Calculated properties

| crystal | space group | system | functional | result |
|---|---|---|---|---|
| Sc₄InAlN₆ | C2/m | ε = +2% along [001], all other strain components zero | DFT-PBE | average nearest-neighbour interatomic distance 2.210 angstrom; minimum distance from Sc to its nearest neighbors 2.190 angstrom; maximum first-shell bond length around scandium 2.357 angstrom |
| layered LiNiO₂ | R3̄m | under biaxial strain of +1.6% in the (0001) plane, other dimensions fixed | DFT-PBEsol | average nearest-neighbour interatomic distance 2.002 angstrom; minimum distance from Ni to its nearest neighbors 1.959 angstrom; maximum first-shell bond length around nickel 1.959 angstrom |
| WMoTe₄ | - | two-dimensional (2D) nanosheet, biaxially strained in plane by +2% | DFT-PBEsol | average nearest-neighbour interatomic distance 2.729 angstrom; z_max − z_min of the atomic positions 4.084 angstrom; minimum distance from W to its nearest neighbors 2.687 angstrom; maximum first-shell bond length around tungsten 2.886 angstrom |
| InSbSe₂Te | - | two-dimensional (2D) nanosheet, at the lattice parameters of BiSbSe₂Te | DFT (LDA) | average nearest-neighbour interatomic distance 2.792 angstrom; z_max − z_min of the atomic positions 6.757 angstrom; ⟨d⟩ from the In site to its 6 NNs 2.897 angstrom |
| NbTaZr₂Si₄ | Pmmm | at the lattice parameters of NbTaV₂Si₄ | DFT-PBEsol | average nearest-neighbour interatomic distance 2.523 angstrom; ⟨d⟩ from the Zr site to its 12 NNs 2.747 angstrom |
| In2Ga5AlN8 | Cm | +4.5% biaxial strain in the (100) plane, other dimensions held | DFT-PBEsol | average nearest-neighbour interatomic distance 1.996 angstrom; minimum distance from N to its nearest neighbors 1.935 angstrom; maximum first-shell bond length around nitrogen 2.205 angstrom |
| Mo₂RuCuAl₈ | Pmm2 | under biaxial strain of +2% in the (001) plane, other dimensions fixed | DFT-r2SCAN | average nearest-neighbour interatomic distance 2.597 angstrom; minimum distance from Ru to its nearest neighbors 2.499 angstrom; maximum first-shell bond length around ruthenium 2.837 angstrom |
| InGaNAs | R3m | +1.12% shear strain between [0001] and [1-100] | DFT-PBEsol | average nearest-neighbour interatomic distance 2.237 angstrom; minimum distance from Ga to its nearest neighbors 2.132 angstrom; maximum first-shell bond length around gallium 2.133 angstrom |
| Ga₂InN₃ | Immm | at the lattice parameters of Sc₂InN₃ | DFT-PBE | average nearest-neighbour interatomic distance 2.203 angstrom; ⟨d⟩ from the Ga site to its 6 NNs 2.261 angstrom |
| GaAl₂As₂Sb | P3m1 | at the lattice parameters of GaAl₂P₂Sb | DFT (LDA) | average nearest-neighbour interatomic distance 2.416 angstrom; ⟨d⟩ from the As site to its 4 NNs 2.411 angstrom |
| Ge₂PBr | - | two-dimensional (2D) nanosheet, biaxially strained in plane by -2% | DFT-PBEsol | average nearest-neighbour interatomic distance 2.472 angstrom; z_max − z_min of the atomic positions 8.586 angstrom; minimum distance from Br to its nearest neighbors 2.653 angstrom; maximum first-shell bond length around bromine 2.653 angstrom |
| MnTe | Cmcm | ε = -3% along [010], all other strain components zero | DFT-PBEsol | average nearest-neighbour interatomic distance 2.712 angstrom; minimum distance from Mn to its nearest neighbors 2.712 angstrom; maximum first-shell bond length around manganese 2.882 angstrom |
| rock-salt ScN | - | applied [110]–[001] shear of +3.38% | DFT-PBEsol | average nearest-neighbour interatomic distance 2.236 angstrom; minimum distance from Sc to its nearest neighbors 2.236 angstrom; maximum first-shell bond length around scandium 2.237 angstrom |
| hexagonal Li₃P | P6₃/mmc | under biaxial strain of +3% in the (0001) plane, other dimensions fixed | DFT-PBEsol | average nearest-neighbour interatomic distance 2.513 angstrom; minimum distance from P to its nearest neighbors 2.513 angstrom; maximum first-shell bond length around phosphorus 2.816 angstrom |
| TiO₂ | P3₁21 | ε = +1.6% along [11̄00], all other strain components zero | DFT-PBEsol | average nearest-neighbour interatomic distance 1.814 angstrom; minimum distance from O to its nearest neighbors 1.812 angstrom; maximum first-shell bond length around oxygen 1.816 angstrom |
| Sn₂Si₂Ge₃C | Cm | under biaxial strain of +3% in the (100) plane, other dimensions fixed | DFT-PBE | average nearest-neighbour interatomic distance 2.329 angstrom; minimum distance from C to its nearest neighbors 2.089 angstrom; maximum first-shell bond length around carbon 2.330 angstrom |
| famatinite (Cu₃SbS₄) | - | under biaxial strain of +2% in the (001) plane, other dimensions fixed | DFT-r2SCAN | average nearest-neighbour interatomic distance 2.339 angstrom; minimum distance from S to its nearest neighbors 2.319 angstrom; maximum first-shell bond length around sulfur 2.464 angstrom |
| NaCrP2S7 | C2 | +2.4% biaxial strain in the (001) plane, other dimensions held | DFT-PBE | average nearest-neighbour interatomic distance 2.177 angstrom; minimum distance from P to its nearest neighbors 2.035 angstrom; maximum first-shell bond length around phosphorus 2.153 angstrom |
| Mn₂AuZn | P4/mmm | applied [001]–[110] shear of +3.38% | DFT-PBEsol | average nearest-neighbour interatomic distance 2.609 angstrom; minimum distance from Zn to its nearest neighbors 2.595 angstrom; maximum first-shell bond length around zinc 3.188 angstrom |
| Hf₂ZrTiO₈ | P4̄2m | under biaxial strain of -1.5% in the (001) plane, other dimensions fixed | DFT (LDA) | average nearest-neighbour interatomic distance 1.962 angstrom; minimum distance from Ti to its nearest neighbors 1.845 angstrom; maximum first-shell bond length around titanium 1.845 angstrom |
| CoCl₂ | - | two-dimensional (2D) nanosheet, uniaxial Δa/a0 = +0.75%, with a the shortest lattice vector | DFT-PBEsol | average nearest-neighbour interatomic distance 2.378 angstrom; z_max − z_min of the atomic positions 2.668 angstrom; minimum distance from Co to its nearest neighbors 2.378 angstrom; maximum first-shell bond length around cobalt 2.387 angstrom; in-plane transverse strain -0.769 % |
| Ni₃Zn₃GaSb | Amm2 | under biaxial strain of +2.4% in the (001) plane, other dimensions fixed | DFT-PBEsol | average nearest-neighbour interatomic distance 2.534 angstrom; minimum distance from Ga to its nearest neighbors 2.505 angstrom; maximum first-shell bond length around gallium 2.924 angstrom |
| Lu2RhCoC2 | Pmmm | +1.5% biaxial strain in the (100) plane, other dimensions held | DFT-PBEsol | average nearest-neighbour interatomic distance 2.043 angstrom; minimum distance from Lu to its nearest neighbors 2.437 angstrom; maximum first-shell bond length around lutetium 2.494 angstrom |
| rock-salt SnTe | Fm3̄m | under biaxial strain of +3% in the (001) plane, other dimensions fixed | DFT-PBEsol | average nearest-neighbour interatomic distance 3.143 angstrom; minimum distance from Te to its nearest neighbors 3.143 angstrom; maximum first-shell bond length around tellurium 3.237 angstrom |